Calculated properties

Compound & System & Theory & Remark & Bond distance R(O–C) [angstrom] & Bond distance R(O–Hf) [angstrom] & H···A hydrogen-bond length (accepted from O) [angstrom] & Vertical distance above the highest heavy atom of the adsorbate-free surface [angstrom] \\
\hline
(101)-oriented α-cristobalite SiO$_{2}$ with a single-silanol surface concentration of 4.9 × 10¹⁴ cm⁻² & O atom (in C8H14HfNO; bonded to C and Hf; accepting an H bond from O) of the adsorbed product of the step O-Hf(C5H5)(NMe2)2* + MeOH → O-Hf(C5H5)(NMe2)(OMe)* + HNMe2 (earlier: HfCp(NMe2)3 binds at O-H and loses NMe2 as HNMe2), coverage 0.61 per nm² & r2SCAN+rVV10 & the product may have lower forms & 1.41 & 1.95 & 1.68 & 1.6 \\